Calculated properties

Crystal & Symmetry & Case & Theory & Remark & Substitutional energy [eV] \\
\hline
GeSi3 & Pmc21 & Ga substituting for Ge, 1 in 8 & DFT (LDA) & doubtful: it includes the strain energy of another functional's geometry & 0.5 \\
Cd2Hg4S3Te3 & P3m1 & Bi substituting for S (next to 3 Cd and 1 Hg), 1 in 9 & DFT-PBE & doubtful: it includes the strain energy of another functional's geometry & 1.8 \\
La$_{2}$GaAlO$_{6}$ & R$\bar{3}$, rhombohedral & Ge$_{Ga}$ defect, 1-in-4 replacement & MACE-MPA-0 (machine-learned potential) & - & 1.2 \\
Ge$_{5}$Si & Cm, monoclinic & P$_{Si}$ defect, +1.5% (11$\bar{2}$0) biaxial strain ({110} of the parent cubic lattice), 1 out of 4 replaced & PET-MAD-S 1.6 (machine-learned potential) & - & 0.4 \\
Pb2SeTe & P-1 & Sb substituting for Se, 1 in 8 & AM05 & doubtful: it includes the strain energy of another functional's geometry & 1.7 \\
HfTaC$_{2}$ & R$\bar{3}$m, rhombohedral & Zr$_{Hf}$ defect, 1-in-7 replacement & MACE-MPA-0 (machine-learned potential) & - & 0.3 \\
Ba2TiSnO6 & Fm-3m & Ga substituting for Sn, 1 in 4 & DFT-r2SCAN & - & 1.7 \\
cubic strontium disilicide & - & Ge$_{Si}$ defect, 1-in-16 replacement & MACE-MPA-0+D3(BJ) (machine-learned potential) & - & 0.0 \\
WMo$_{2}$SnTe$_{8}$ & Pm, monoclinic & Sb$_{Te}$ defect (site 8 of 8), 1-in-16 replacement & MACE-MPA-0 (machine-learned potential) & doubtful: it includes the strain energy of another functional's geometry & 0.8 \\
Ge2SiN4 & I-42d & Al substituting for Ge, 1 in 8 & DFT-PBEsol & - & -1.2 \\
Si$_{3}$CGe$_{2}$ & P3m1, trigonal & B$_{Si}$ defect (next to 1 C), 1-in-12 replacement & PET-OMAD-S (machine-learned potential) & - & -0.1 \\
hafnium ditelluride (HfTe$_{2}$) & Fd$\bar{3}$m, cubic & Ti$_{Hf}$ defect, 1-in-16 replacement & r2SCAN+rVV10 & doubtful: it includes the strain energy of another functional's geometry & 0.5 \\
marcasite-type RuP2 & Pnnm & Co substituting for Ru, 1 in 8 & DFT-PBEsol & doubtful: it includes the strain energy of another functional's geometry & 0.5 \\
H$_{2}$MnO$_{2}$ & C2/m, monoclinic & Co$_{Mn}$ defect, 1-in-6 replacement & rev-vdW-DF2 & - & 1.5 \\
manganese aluminum boride MAB phase & - & Fe$_{Mn}$ defect, 1-in-10 replacement & PET-OMat-S (machine-learned potential) & - & 0.4 \\
TaSnS$_{2}$Se$_{2}$ & Pm, monoclinic & Sb$_{Se}$ defect (next to 2 Sn and 1 Ta), 1-in-8 replacement & PET-MAD-S 1.6 (machine-learned potential) & doubtful: it includes the strain energy of another functional's geometry & 1.4 \\
cassiterite (tin dioxide) & - & Ge$_{Sn}$ defect, 1-in-8 replacement & PBEsol+D3(BJ) & doubtful: it includes the strain energy of another functional's geometry & 0.4 \\
InGa$_{3}$Al$_{2}$P$_{6}$ & Pmm2, orthorhombic & Zn$_{Al}$ defect, 1-in-4 replacement & DFT-PBEsol & doubtful & 1.3 \\
Na3OCl & Pm-3m & Br substituting for Cl, 1 in 8 & DFT-r2SCAN & - & 0.3 \\
FeGa & Pm$\bar{3}$m, cubic & Li$_{Ga}$ defect, 1-in-16 replacement & DFT-PBEsol & - & 1.0 \\
Ir$_{3}$Te$_{4}$Se$_{4}$ & P$\bar{1}$, triclinic & S$_{Se}$ defect (3-fold site), 1-in-12 replacement & SevenNet-0 (machine-learned potential) & - & 0.1 \\
In$_{2}$AlAsSb$_{2}$ & Imm2, orthorhombic & Zn$_{Al}$ defect, -4.5% biaxial strain in the (001) plane ({001} in the parent tetragonal cell), 1/5 doping & DFT-PBE & - & 0.4 \\
SiGe & P2/m & Bi substituting for Ge (next to 1 Ge and 3 Si), 1 in 12 & PET-OMat-S (machine-learned potential) & - & 1.4 \\
Ga3AsSb2 & P3m1 & Se substituting for Sb (site 2 of 2), 1 in 8 & DFT-PBE & doubtful: it includes the strain energy of another functional's geometry & -0.2 \\